yavapaiite-type BaGe(PO4)2, Cl-for-O substitution, on the 4i (0.32, 0, 0.88) site by r²SCAN with HSE06 band edges => transition level above valence band (+1/-1) 4.28 eV, transition level below conduction band (+1/-1) 2.26 eV